Simulation summary

compound	space group	theory	result
AlLiGe	P4/nmm, no. 129	DFT (r2SCAN)	ρ 3.234 g/cm^3; ⟨d_NN⟩ 2.614 Å; unit-cell parameter a 4.036 Å; lattice parameter c 6.718 Å; ⟨d⟩ from the Li site to its 13 NNs 3.139 Å
Zn₃BeSe₄	P-43m, no. 215	DFT-PBEsol	ρ 5.188 g/cm^3; ⟨d_NN⟩ 2.320 Å; unit-cell parameter a 5.504 Å; average distance from Zn to its 4 nearest neighbors 2.430 Å; average distance from Be to its 4 nearest neighbors 2.253 Å
CdPb₂Te₃	P-3m1, no. 164	DFT (r2SCAN)	ρ 7.738 g/cm^3; ⟨d_NN⟩ 3.160 Å; unit-cell parameter a 4.516 Å; lattice parameter c 11.05 Å; ⟨d⟩ from the Cd site to its 6 NNs 3.082 Å
NbC₂ (niobium dicarbide)	P6/mmm, no. 191	DFT (r2SCAN)	ρ 7.135 g/cm^3; ⟨d_NN⟩ 2.030 Å; unit-cell parameter a 3.192 Å; lattice parameter c 3.084 Å; ⟨d⟩ from the C site to its 3 NNs 1.843 Å